DFT results

crystal & case & theory & remark & Mo 3d BE shift vs. the same atom without the defect [eV] \\
\hline
non-crystalline HfO2 on top of a single MoS2 monolayer & Mo atom (bonded to 5 S at 2.38 to 2.39 Å and 1 Cl at 2.45 Å; bonded to the added Cl; 3.1 Å into the monolayer MoS2 from the other interface) at Cl on S's site with added H (charge +2; 0.6 Å into the monolayer MoS2 from the interface) in a stack & HSE06 ΔSCF on HSE06+D3(BJ) geometries & atoms' shifts narrowly missed their lab check; one small model of the interface & 0.62 \\